Calculated properties

In vacancy with 2 added H atoms near the amorphous Al2O3/bixbyite In2O3(001) interface, depth into In2O3 (bixbyite) from interface 1: 3.7 Å by HISS (remark: one site in one model; not checked against measurements) => passivation reaction energy (negative if exothermic) exchanging atoms with H2 molecules (Fermi level at mid-gap of bixbyite In2O3) -5.55 eV
Ge_Zn + H near the interface of amorphous HfO2 on amorphous InGaZn4O7, depth in a-InGaZn4O7 = 1.7 Å, relative to interface 1 by HSE06 (remark: one site in one model; not checked against measurements) => passivation reaction energy (negative if exothermic) exchanging atoms with H2 molecules (Fermi level at mid-gap of amorphous InGaZn4O7) -1.85 eV
N dangling bond (backed by two Si) with added H near the interface of SiO2 on Si3N4 (model 2), depth in a-Si3N4 = 2.9 Å, relative to interface 2 by HISS (remark: one site in one model; a lower structure may be missing; not checked against measurements) => passivation reaction energy (negative if exothermic) exchanging atoms with H2 molecules (Fermi level at mid-gap of amorphous Si3N4) -1.99 eV
an O vacancy with added 2 H near the interface of amorphous Al2O3 on amorphous SiO2, 5.2 Å into the amorphous Al2O3 from interface 1 by HSE06 (remark: one site in one model; a nearby site is lower; a lower state of another sort isn't counted; includes a wider rearrangement of the stack; a lower structure may be missing; not checked against measurements) => passivation reaction energy (negative if exothermic) exchanging atoms with H2 molecules (Fermi level at mid-gap of amorphous Al2O3) -1.37 eV
(N_O + H) near the a-SiO2/a-InGaZnO4 interface (model 2), depth in a-InGaZnO4 = 1.5 Å, relative to interface 1 by HISS (remark: one site in one model; the defect moves or rebonds away from this site; an unsure charge correction; the passivant doesn't stay bonded at the defect; a nearby site is lower; a lower state of another sort isn't counted; includes a wider rearrangement of the stack; its depth differs with its charge; not checked against measurements) => passivation reaction energy (negative if exothermic) exchanging atoms with H2 molecules (Fermi level at mid-gap of amorphous InGaZnO4) -1.57 eV
O dangling bond (backed by one Al) with added H near the interface of amorphous Al2O3 on monolayer MoS2, depth in a-Al2O3 = 0.3 Å, relative to interface 2 by HSE06+D3(BJ) (remark: one site in one model; includes a wider rearrangement of the stack; a lower structure may be missing; not checked against measurements) => passivation reaction energy (negative if exothermic) exchanging atoms with H2 molecules (Fermi level at mid-gap of monolayer MoS2) -1.98 eV
O vacancy with added H near the amorphous HfO2/amorphous SiO2 interface, depth in a-SiO2 = 1.5 Å, relative to interface 1 by HISS (remark: one site in one model; not checked against measurements) => passivation reaction energy (negative if exothermic) exchanging atoms with H2 molecules (Fermi level at mid-gap of amorphous HfO2) -0.56 eV
Sn on Ga's site with added H near the interface of amorphous Al2O3 on β-Ga2O3(-201), interface 1, 2.3 Å deep in β-Ga2O3 by r2SCAN (remark: one site in one model; its depth differs with its charge; not checked against measurements) => passivation reaction energy (negative if exothermic) exchanging atoms with H2 molecules (Fermi level at mid-gap of β-Ga2O3) -0.32 eV
an O vacancy with added 2 H near the interface of orthorhombic Hf0.5Zr0.5O2(100) on amorphous SiO2, 5.7 Å into the amorphous SiO2 from interface 1 by HSE06 (remark: one site in one model; includes a wider rearrangement of the stack; not checked against measurements) => passivation reaction energy (negative if exothermic) exchanging atoms with H2 molecules (Fermi level at mid-gap of orthorhombic Hf0.5Zr0.5O2) -1.97 eV
Si dangling bond (backed by two Si and one O) with added H near the interface of SiO2 on Si0.75Ge0.25(001) strained to Si, 0.8 angstroms inside the Si0.75Ge0.25 from interface 2 by HSE06 (remark: one site in one model; a lower structure may be missing; this method missed its lab check) => passivation reaction energy (negative if exothermic) exchanging atoms with H2 molecules (Fermi level at mid-gap of Si0.75Ge0.25) -1.06 eV
P_Si–H complex near the interface of HfO2/SiO2 on Si0.75Ge0.25(001) strained to Si, 7.3 Å into the Si0.75Ge0.25 from interface 1, its upper (001) face against SiO2 by HISS (remark: one site in one model; the passivant doesn't stay bonded at the defect; its depth differs with its charge; not checked against measurements) => passivation reaction energy (negative if exothermic) exchanging atoms with H2 molecules (Fermi level at mid-gap of Si0.75Ge0.25) 1.29 eV
C dangling bond (backed by three C) with added H near the interface of SiO2 on diamond(111), 0.9 Å into the diamond from interface 1 by HSE06 (remark: one site in one model; a lower structure may be missing; not checked against measurements) => passivation reaction energy (negative if exothermic) exchanging atoms with H2 molecules (Fermi level at mid-gap of diamond) -2.25 eV